tetragonal BaLa2ZnS5 (I4/mcm), point defect Ba_La
functional: r²SCAN with HSE06 band edges
remark: further charges may be stable
no. of unpaired electrons for defect charge 0: 1
no. of unpaired electrons for defect charge -1: 0.00

monoclinic Ba5Bi2P(100) (C2/c), outermost layer half a plane of Ba, subsurface Ba and Bi
functional: r²SCAN+rVV10
electron work function: 2.08 eV